Calculated properties

formula	symmetry	system	functional	remark	result	measured
RbScRu2O6	I-42m	on the lattice of KScRu2O6	DFT (PBEsol)	-	average DOS within approximately ±0.2 eV of the Fermi level 0.590 states/eV per atom	-
Eu2ZrTiO6	No. 123	-	DFT-LDA	doubtful	average DOS within approximately ±0.2 eV of the Fermi level 0.552 states/eV per atom; spin polarization near the Fermi level 78.16 %	-
V4CN3	No. 156	pressurized to 4.5 GPa	DFT (r2SCAN)	-	average DOS within approximately ±0.2 eV of the Fermi level 0.638 states/eV per atom	-
Sr2Zr2Ir4Ga	No. 12	-	WC	-	average DOS within approximately ±0.2 eV of the Fermi level 0.587 states/eV per atom	-
Ga3PBi2	No. 44	-	r²SCAN+D3(BJ)-ATM	-	average DOS within approximately ±0.2 eV of the Fermi level 0.030 states/eV per atom	-
NiCuAl4	No. 123	-	DFT-LDA	-	average DOS within approximately ±0.2 eV of the Fermi level 0.328 states/eV per atom	-
B3 TiN	-	-	DFT (PBEsol)	-	average DOS within approximately ±0.2 eV of the Fermi level 0.430 states/eV per atom; average Fermi velocity 5.109 10⁵ m/s; arithmetic mean of the Voigt and Reuss shear moduli 85.09 GPa; E_Hill 225.6 GPa; energy relative to the rock-salt phase 380.8 meV/atom	TiN (Fm-3m): shear modulus = 173 GPa (Brillouin scattering), Young's modulus = 450 GPa (298 K)
LaYSb2	No. 123	-	DFT-LDA	-	average DOS within approximately ±0.2 eV of the Fermi level 0.136 states/eV per atom; arithmetic mean of the Voigt and Reuss shear moduli 36.98 GPa; E_Hill 93.27 GPa; elastic stiffness c11 112.0 GPa; elastic stiffness c12 67.91 GPa; elastic stiffness c13 15.05 GPa	-
Fe4Pt	No. 139	-	DFT (PBEsol)	-	average DOS within approximately ±0.2 eV of the Fermi level 0.950 states/eV per atom; spin polarization near the Fermi level -61.39 %; largest local spin magnetic moment μ_spin 2.845 μB	-
HfSc3N4	Pm-3m	-1.5% uniaxial strain along [001]	DFT (PBE)	-	average DOS within approximately ±0.2 eV of the Fermi level 0.148 states/eV per atom; energy relative to the unstrained structure 3.322 meV/atom; stress along the uniaxial loading direction (positive for tension) -6.375 GPa	-
TiMoCN	P3m1	+0.5% uniaxial strain along [0001]	SCAN	-	average DOS within approximately ±0.2 eV of the Fermi level 0.876 states/eV per atom; average Fermi velocity 2.675 10⁵ m/s	-
Zr2InB	No. 194	shear strain of +1.5% between the [11-20] and [1-100] directions	DFT-LDA	-	average DOS within approximately ±0.2 eV of the Fermi level 0.736 states/eV per atom; energy relative to the unstrained structure 0.827 meV/atom; shearing stress 0.910 GPa	-
hcp Pd	No. 194	-	DFT (PBEsol)	-	average DOS within approximately ±0.2 eV of the Fermi level 2.375 states/eV per atom	-
K2ZrWO6	No. 123	-	TPSS	-	average DOS within approximately ±0.2 eV of the Fermi level 0.098 states/eV per atom	-
Ru2CB	No. 166	-	DFT (r2SCAN)	-	average DOS within approximately ±0.2 eV of the Fermi level 0.433 states/eV per atom; average Fermi velocity 4.837 10⁵ m/s	-
B2 RuTa	-	-	DFT-LDA	-	average DOS within approximately ±0.2 eV of the Fermi level 1.452 states/eV per atom; average Fermi velocity 3.605 10⁵ m/s	-
Ti3HfCP3	No. 160	-	PBEsol+SOC	-	average DOS within approximately ±0.2 eV of the Fermi level 0.482 states/eV per atom	-
RuSi2	No. 225	using the CoSi2 cell parameters	DFT (PBE)	-	average DOS within approximately ±0.2 eV of the Fermi level 0.577 states/eV per atom; average Fermi velocity 6.543 10⁵ m/s	-
B2 MgAu	No. 221	pressurized to 8 GPa	DFT (PBE)	-	average DOS within approximately ±0.2 eV of the Fermi level 0.262 states/eV per atom; average Fermi velocity 13.13 10⁵ m/s	-
Au2CdSiSe4	No. 82	-	DFT (PBEsol)	doubtful	average DOS within approximately ±0.2 eV of the Fermi level 0.017 states/eV per atom	-
LiSr2CBr	No. 123	-	DFT (PBEsol)	-	average DOS within approximately ±0.2 eV of the Fermi level 0.230 states/eV per atom	-
AgSn2	I4/mmm	-	TPSS	-	average DOS within approximately ±0.2 eV of the Fermi level 0.395 states/eV per atom; average Fermi velocity 9.783 10⁵ m/s	-
VMo4	Fmmm	-	r²SCAN+rVV10	-	average DOS within approximately ±0.2 eV of the Fermi level 0.513 states/eV per atom	-
Ge2VSbSe5	No. 156	-	LDA (VWN)	-	average DOS within approximately ±0.2 eV of the Fermi level 0.372 states/eV per atom; spin polarization near the Fermi level 97.25 %; largest local spin magnetic moment μ_spin 1.902 μB	-
VNbC2	No. 187	pressurized to 10 GPa	WC	-	average DOS within approximately ±0.2 eV of the Fermi level 0.815 states/eV per atom; average Fermi velocity 2.897 10⁵ m/s; spin polarization near the Fermi level 0.22 %; largest local spin magnetic moment μ_spin 0.374 μB	-
TiW	No. 65	-1% (001) biaxial strain	DFT (PBE)	-	average DOS within approximately ±0.2 eV of the Fermi level 1.421 states/eV per atom; average Fermi velocity 3.997 10⁵ m/s; energy relative to the unstrained structure 3.082 meV/atom; average of the two in-plane principal stresses (tension taken as positive) -3.146 GPa	-
La2RuAlO6	No. 123	pressurized to 4.5 GPa	DFT (PBE)	-	average DOS within approximately ±0.2 eV of the Fermi level 0.299 states/eV per atom; spin polarization near the Fermi level -19.30 %; largest local spin magnetic moment μ_spin 0.447 μB	-
Ni4AuCuSn2	No. 166	-	DFT-LDA	-	average DOS within approximately ±0.2 eV of the Fermi level 0.543 states/eV per atom	-
TiBiRu2O6	No. 146	+1% (11-20) biaxial strain	vdW-DF-cx	-	average DOS within approximately ±0.2 eV of the Fermi level 0.529 states/eV per atom; spin polarization near the Fermi level -51.15 %; largest local spin magnetic moment μ_spin 0.443 μB	-
FeTaSe4	-	freestanding sheet	DFT (PBEsol)	-	average DOS within approximately ±0.2 eV of the Fermi level 0.292 states/eV per atom	-
BiVSe4	No. 187	shear strain of +1.5% between the [11-20] and [0001] directions	PBE+D3(BJ)	-	average DOS within approximately ±0.2 eV of the Fermi level 0.527 states/eV per atom; spin polarization near the Fermi level -8.03 %; largest local spin magnetic moment μ_spin 0.992 μB; energy relative to the unstrained structure -0.005 meV/atom; shearing stress -0.015 GPa	-
CoNiTe2	P-3m1	-	DFT-LDA	-	average DOS within approximately ±0.2 eV of the Fermi level 0.797 states/eV per atom; average Fermi velocity 3.341 10⁵ m/s	-